Crystal	Space group	Case	Theory	Remark	Surface energy [J/m2]
tetragonal ordered Hf0.8Zr0.2C (110)	I4/m	20.7 Å thick film	SG4	doubtful: it includes the strain energy of another functional's geometry	3.0